Computed values

Compound; System; Functional; Remark; Removal energy at the easiest site found, with any ligands taken from the surface [eV]
TiN (100) surface, bare before adsorption, with 11.2 × 10¹⁴ O atoms/cm² adsorbed; removal of one surface atom as NO(g), 0.71 nm² supercell; RPBE//r²SCAN+rVV10; "not checked against measurements; a rebuilt layer, which a real surface needn't reach; an upper bound; the slab may be too thin"; 4.72